| Crystal | Symmetry | Case | Theory | Remark | Result |
|---|---|---|---|---|---|
| a single Mo adatom on Ag(111) under 3% of biaxial compression | - | - | transition-state theory on PBEsol with r2SCAN+rVV10's prefactor | not checked against measurements; only a scale, as the barrier is under 3 kT | single-path hopping rate in the most favorable direction at 25 °C 4.2e+11 s⁻¹; single-path hopping rate in the most favorable direction at 100 °C 5.1e+11 s⁻¹; single-path hopping rate in the most favorable direction at 250 °C 6.3e+11 s⁻¹; single-path hopping rate in the most favorable direction at 400 °C 7.2e+11 s⁻¹ |
| amorphous Si3N4 with 4.3 NH2 and 4.3 NH per nm² | - | C atom (in a molecule with no bond to the surface; bonded to 3 H and C; one of 2 alike) of intact adsorbed iPrOH, coverage 0.86 per nm² | HSE06 ΔSCF on r2SCAN+rVV10 geometries | not checked against measurements; one small patch, and a learned potential made the glass; the surface is metastable, as it has a lower form | core-level C 1s binding-energy shift relative to C bonded to 3 H and C in gaseous iPrOH, a mean over 2 such atoms -1.46 eV |
| oxygen vacancy in amorphous mixed Sn–Zn oxide, metal ratio Sn:Zn = 2:1 | - | avg. over sites | HSE06 (relaxed in HSE06) | a learned potential made the glass; not checked against measurements | lowest single-hop migration barrier of the vacancy in charge state +2 0.70 eV |
| single Nb atom adsorbed on W(100) | - | - | r2SCAN+rVV10 | the slab's magnetism may be an artefact | energy change on exchange with a surface atom 0.093 eV |
| Nb2N | P-31m | Sb migration by the vacancy mechanism, on Nb's site, paired with a vacancy of Nb | RPBE on r2SCAN geometries | the same calculation in r2SCAN missed its lab check | extrinsic diffusion activation energy (fixed vacancy concentration) 2.49 eV |
| bare (111)-oriented Ir | - | band of the Ir-Si stretch of Si bonded to three C and Ir (mixed with the skeletal bend at Si bonded to three C and Ir; one mode per cell) at the reacting site after the step SiHMe3 → SiMe3* + H*, cell covering 1.0 square nanometres | rev-vdW-DF2 | such values missed their lab check in r2SCAN+rVV10; the product may have lower forms | harmonic frequency ω 300 1/cm |
| H-covered Si(001)-2×1, with one C atom just under the site | - | reaction BH3(g) + H* → BH2* + H2(g) (exchange with a surface group; the two bonds swap partners) at a surface Si atom, 2.36 nm² cell | r2SCAN+rVV10 | not checked against measurements; a barrierless path may exist; a higher saddle may lie on the way; the saddle covers only a later part of the step; the saddle covers only part of the step; the saddle may be that of another motion | backward barrier from the adsorbed products 0.16 eV |
| wurtzite aluminum nitride | P63mc, hexagonal | complex formed by B on the Al site and Ca on the Al site (BAl–CaAl), charge -1, Cs symmetry, local vibrational mode: the 2nd highest of 3 | r²SCAN | may lie within the host's longitudinal optical band | mode kinetic energy fraction on the defect B 0.37; squared amplitude of the normalised mass-weighted eigenvector on one N atom at a distance of 1.45 Å from the defect B 0.10; fractional contribution to the mode's kinetic energy from the larger contributor of 2 nitrogen atoms 1.57 Å from the defect's boron 0.06; proportion of the vibrational mode's kinetic energy carried by an N neighbour 1.57 Å away from the B of the defect (lesser share of 2 such neighbours) 0.05; angle between the c axis and the displacement of the defect B atom 90 ° |
| amorphous SiOCN with 11 at.% H (Si40O40N18C10H14 model) | - | reaction Si-O + CH3OH → Si-OCH3 + H-O of one molecule with one Si-O bond, lowest identified by screening such bonds | PBE0-D3(BJ) on r2SCAN+rVV10 geometries | barely checked against measurements; the glass is a bond-switching model; probably about 0.2 eV too low, to judge by coupled cluster on molecules | transition-state energy relative to the gas-phase molecule and pristine glass 0.14 eV |
| AlCTa2 | P63/mmc, hexagonal | vacancy-assisted Be migration, substitutional on the Al site, paired with V_Al | PBEsol on r2SCAN geometries | the same calculation in r2SCAN missed its lab check; diffusion in real samples may be far faster | activation energy of diffusion with equilibrium vacancies, referenced to bulk Al 3.77 eV |
| gas-phase MoH3Cl···SiH4 adduct formed prior to ligand exchange to MoH4 and SiH3Cl | - | spin multiplicity 3 | ωB97X-D3(BJ) | - | entropy minus the summed entropies of the isolated reactants, all at 1 bar and 298 K -126.2 J/(mol K); Mo–Si distance for the extra bond between the two reactants 2.70 Å; Mo-Si MBO (additional reactant–reactant bond) 0.49; Hirshfeld fragment charge (first reactant) -0.06 e; fragment spin population of reactant 1 1.86 |
| As2Se3 (amorphous) | - | reaction As-As + H2 → As-H + H-As of one molecule with one As-As bond, at one 2.54 Å bond picked for a low product, with the attacked As bonded to 2 Se and 1 As, and the leaving As to 2 Se and 1 As at angles of 84° and 114° to the bond | transition-state theory on r2SCAN+rVV10 | not checked against measurements; a learned potential made the glass; rough, as the saddle's unstable mode wasn't resolved; a higher saddle may lie on the way; no tunnelling or back reaction | base-10 logarithm of the ZPE-inclusive rate prefactor in s⁻¹ at 900 °C 11.4 |
| amorphous In-Ga-Zn oxide (In:Ga:Zn = 3:2:1) | - | H atom (of a hydroxyl; nearest O at 1.000 and 1.67 Å; its O has Ga at 1.90 Å (which has 4 O), Zn at 2.00 Å (5 O)) at interstitial H (charge +1; as a hydroxyl; nearest metals Ga at 2.2 Å, Ga at 2.4 Å, Zn at 2.5 Å, In at 3.0 Å and In at 3.0 Å) | HSE06 on r2SCAN geometries | such values missed their lab check, which had only other elements; a learned potential made the glass | ²H NMR quadrupolar coupling parameter C_Q 0.192 MHz; EFG asymmetry parameter η 0.15 |
| diamond-cubic germanium | - | complex formed by substitutional Bi and substitutional S (BiGe–SGe), N↑ − N↓ equivalent to 1 μB at q = 0 and 0 μB at q = -1 | DD-r2SCAN | it has rearranged away from the named sites; one charge is never the lowest (negative U); from an extrapolated curve; such values missed their lab check | reorganization energy in charge state -1, from the optimized geometry of charge state 0 0.33 eV; mean number of phonons emitted (Huang–Rhys factor) on relaxing in charge state -1 from the charge 0 geometry 28 |
| the reaction SiH2I2* → SiH2I* + I* on Si-terminated MnP-type RhSi(011) (axes b < a < c) precovered with 10.1 F per nm² | - | 1.58 nm² cell | rev-vdW-DF2 | the layer has a lower arrangement that the search missed; the barrier may be too high, as the path starts above the reactants' lowest state; the surface itself rearranges; counts from the reactant's rearranged layer; the top may be too high, as its layer is in a higher form than the reactant's; may include a further rebuilding of the surface | d(Si–I) at the transition state for the bond being cleaved 2.69 Å; modulus of the imaginary harmonic frequency of the transition structure on a rigid slab 87 1/cm; net charge on the adsorbate at the saddle point (Bader partitioning) 0.57 e; ZPVE correction to the forward barrier height 0.00 eV |
| a-In–Ga–Zn–O with cation ratio In:Ga:Zn = 1:3:6 | - | Zn atom (neighbours O at 1.98, 2.03, 2.13 and 2.39 Å; H at 1.69 Å; nearest metal Zn at 2.84 Å; 1.69 Å from the defect) at interstitial H (charge -1; as H on metal; nearest metals Zn at 1.7 Å, Zn at 1.9 Å, Zn at 2.0 Å, Zn at 3.1 Å and Zn at 3.4 Å) | r2SCAN ΔSCF | not checked against measurements; a learned potential made the glass; usually not the lowest form at this charge; includes a lasting rearrangement of the glass; without the cell's charged background, about 0.2 eV higher per unit of positive charge | E_B(Zn 2p) − ⟨E_B(Zn 2p, defect-free film)⟩ 0.35 eV |